Computed values

Q: What does r2SCAN meta-GGA give for Np2ONS (space group P3m1, trigonal)?
A: The nearest neighbours (Np–O) is 2.28 Å, the nearest neighbours (Np–N) is 2.30 Å and the nearest neighbours (Np–S) is 2.92 Å.

Task: estimate the r2SCAN meta-GGA result for the Au-Zn-Al compound AuZnAl (space group Fddd, orthorhombic).
Answer: nearest neighbours (Au–Al) 2.58 Å and nearest neighbours (Au–Zn) 2.63 Å

Q: What does r2SCAN meta-GGA give for the V-Co-Pt compound VCo3Pt12 (space group P4/mmm, tetragonal)?
A: The nearest neighbours (Co–Pt) is 2.72 Å, the nearest neighbours (Pt–Pt) is 2.73 Å and the nearest neighbours (V–Pt) is 2.73 Å.

Q: What does r2SCAN+rVV10 give for C18H16CdN14O2 (space group P-1, triclinic)?
A: The nearest neighbours (O–H) is 0.98 Å, the nearest neighbours (C–H) is 1.08 Å, the nearest neighbours (N–N) is 1.30 Å, the nearest neighbours (C–N) is 1.31 Å, the nearest neighbours (C–C) is 1.38 Å and the nearest neighbours (Cd–N) is 2.30 Å.

Q: What does r2SCAN meta-GGA give for the Ag-Au-Sn compound Ag9Au2Sn (space group P4/mmm, tetragonal)?
A: The nearest neighbours (Ag–Ag) is 2.89 Å, the nearest neighbours (Ag–Au) is 2.89 Å and the nearest neighbours (Ag–Sn) is 2.95 Å.

Q: What does r2SCAN meta-GGA give for the Y-Cu-In compound YCu2In (space group Pmma, orthorhombic)?
A: The nearest neighbours (Cu–Cu) is 2.50 Å, the nearest neighbours (Cu–In) is 2.75 Å and the nearest neighbours (Y–Cu) is 2.78 Å.

Q: What does r2SCAN meta-GGA give for FrSbBrF3 (space group P-1)?
A: The nearest neighbours (Sb–F) is 1.95 Å, the nearest neighbours (Sb–Br) is 3.07 Å and the nearest neighbours (Fr–F) is 3.08 Å.

Task: estimate the r2SCAN meta-GGA result for the Ti-Mn-Pt compound TiMn2Pt9 (space group P4/mmm, tetragonal).
Answer: nearest neighbours (Mn–Pt) 2.75 Å, nearest neighbours (Pt–Pt) 2.75 Å and nearest neighbours (Ti–Pt) 2.75 Å

Task: estimate the r2SCAN meta-GGA result for the Sr-Ca-Pd compound Sr2Ca2Pd3 (space group C2/m, monoclinic).
Answer: nearest neighbours (Pd–Pd) 2.87 Å, nearest neighbours (Ca–Pd) 2.89 Å and nearest neighbours (Sr–Pd) 2.94 Å

Q: What does r2SCAN meta-GGA give for the Ti-Fe-Ni compound TiFeNi2 (space group P4/mmm, tetragonal)?
A: The nearest neighbours (Ni–Ni) is 2.54 Å and the nearest neighbours (Ti–Fe) is 2.54 Å.

Task: estimate the r2SCAN meta-GGA result for the U-Os-Zn compound U2Os2Zn (space group Immm, orthorhombic).
Answer: nearest neighbours (Os–Zn) 2.64 Å and nearest neighbours (U–U) 2.70 Å

Task: estimate the r2SCAN meta-GGA result for the Y-Pd-In compound Y5Pd2In (space group I4/mcm, tetragonal).
Answer: nearest neighbours (Pd–Pd) 2.96 Å, nearest neighbours (Y–Pd) 2.99 Å and nearest neighbours (Y–In) 3.31 Å

Task: estimate the r2SCAN meta-GGA result for Ca2Ni5Ga4 (space group Fmmm).
Answer: nearest neighbours (Ni–Ga) 2.35 Å and nearest neighbours (Ca–Ga) 3.04 Å

Task: estimate the r2SCAN meta-GGA result for barium magnesium manganese hydride (BaMg2MnH8) (space group P4_2/mmc, tetragonal).
Answer: nearest neighbours (Mn–H) 1.62 Å, nearest neighbours (Mg–H) 1.95 Å and nearest neighbours (Ba–H) 2.66 Å

Task: estimate the r2SCAN meta-GGA result for BaAt2O7H2 (space group C2/c, monoclinic).
Answer: nearest neighbours (O–H) 0.98 Å, nearest neighbours (At–O) 1.92 Å and nearest neighbours (Ba–O) 2.66 Å

Q: What does r2SCAN meta-GGA give for calcium magnesium nickel phosphide (Ca2MgNi4P3) (space group P-4m2, tetragonal)?
A: The nearest neighbours (Ni–P) is 2.20 Å, the nearest neighbours (Mg–Ni) is 2.42 Å and the nearest neighbours (Ca–P) is 2.97 Å.